Calculated properties

Li₂Mn₄N₃NaS (P4mm) by r²SCAN => energy of formation -0.54 eV/atom